Calculated properties

| Formula | Space group | Method | Remark | Magnetic moment [μB per atom] | measured |
|---|---|---|---|---|---|
| Zn3In2N4 | I-4 | r2SCAN | - | 0.00 | - |
| ScTa6Ge | P4/nmm | r2SCAN | the magnetic order is undecided | 0.00 | - |
| FeSb3O6 | Cc | r2SCAN+U+rVV10 | - | 0.00 | - |
| Ca3Nd3Cu3AlO12 | P4/nmm | r2SCAN | 4f moments left out | 0.00 | - |
| Cu2C | P-3m1 | r2SCAN | the magnetic order is undecided | 0.01 | - |
| KSr2Ti2OsO9 | P4mm | r2SCAN+U | - | 0.00 | - |
| SrFe4O7 | P-31c | r2SCAN+U | - | 0.00 | - |
| PmTaBr8 | P-1 | r2SCAN | 4f moments left out | 0.00 | - |
| full-Heusler Mn2TiSi | - | r2SCAN | - | 0.50 | - |
| Ba7Tc8O24 | Pm-3m | r2SCAN | - | 0.00 | - |
| Y2Ti3N6 | C2/m | r2SCAN | - | 0.00 | - |
| La3NiAlS7 | P6_3 | r2SCAN | - | 0.00 | - |
| CrNb2O6 | P42/mnm | r2SCANh | - | 0.00 | - |
| CrZrSe3F | P-1 | r2SCAN+rVV10 | the magnetic order is undecided | 0.50 | - |
| Ga2TiO2 | C2221 | r2SCAN | the magnetic order is undecided | 0.10 | - |
| LaInTe2 | I4_1/amd | rev-vdW-DF2 | - | 0.00 | - |
| Heusler Co2ZrSn | Fm-3m | r2SCAN | - | 0.50 | saturation moment per atom 0.378 μB (at 4.2 or 5 K) |
| CaCeEuYBi2Au2O12 | P1 | PBEsol | the magnetic order is undecided | 0.30 | - |
| PaPt2Sn | P6_3/mmc | LDA | - | 0.00 | - |
| PdHf2O5 | P-1 | r2SCAN | - | 0.00 | - |
| Hg2S2O7 | P2 | r2SCAN | - | 0.00 | - |
| La2Pd3Ge | R-3m | r2SCAN | - | 0.00 | - |
| Sc10Ti13N27 | C2/m | PBEsol | - | 0.00 | - |
| Mn2Co4AlSi | R-3m | r2SCAN | - | 1.13 | - |
| NiPd3Cu2 | P-3m1 | PBEsol | the magnetic order is undecided | 0.18 | - |
| CoCu2GeAs3 | P2_1/c | r2SCAN+rVV10 | - | 0.00 | - |
| Y2CoS5 | Pnnm | r2SCAN+rVV10 | - | 0.00 | - |
| Ca3C3Se | P-6m2 | r2SCAN | - | 0.00 | - |
| Zn3CoTe5 | Pmma | r2SCAN+rVV10 | - | 0.11 | - |
| NbTeF2 | C2/m | r2SCAN+rVV10 | - | 0.00 | - |
| Sr3WP4 | P-42_1c | r2SCAN | - | 0.00 | - |
| CoSnGe | Pmc21 | r2SCAN | - | 0.00 | - |